Computed values

Within AM05, MgSn2Bi2 (R-3m) is found to have a bulk modulus of 43 GPa.

TiFe2Zn (P4/mmm) was studied in DFT (PBEsol) (remark: doubtful), where its bulk modulus equals 152 GPa.

SrLa2RuO6 (R-3) was studied in SevenNet-l3i5 (machine-learned potential), where its bulk modulus equals 81 GPa.

Within SevenNet-0 (machine-learned potential), TaV3Ir2Co4 (Pmc21) is found to have a bulk modulus of 230 GPa.

CaMg5GaSn (C2/c) was studied in PET-MAD-S 1.6 (machine-learned potential), where its bulk modulus equals 40 GPa.

Within SevenNet-l3i5 (machine-learned potential), Ba2Mg6PbSi2 (Cm) is found to have a bulk modulus of 34 GPa.

La2Cd6SiGe (Amm2) was studied in PET-OMat-S (machine-learned potential), where its bulk modulus equals 60 GPa.

Ru4LiGaGe2 (P4/mmm) was studied in PET-OMat-S (machine-learned potential), where its bulk modulus equals 187 GPa.

TiCrN (P4/nmm) was studied in HSE03, where its bulk modulus equals 290 GPa.

TaNbW6 (P4/mmm) was studied in PET-MAD-S 1.6 (machine-learned potential), where its bulk modulus equals 207 GPa.

Within DFT (PBEsol), Ti3Nb3Pt2 (Pmm2) is found to have a bulk modulus of 202 GPa.

Within HISS, ScPd3B (Pm-3m) is found to have a bulk modulus of 168 GPa.